## orthorhombic Y$_3$Co$_2$Si$_3$ (space group No. 63)
r2SCAN meta-GGA results
formation energy: -0.7 eV/atom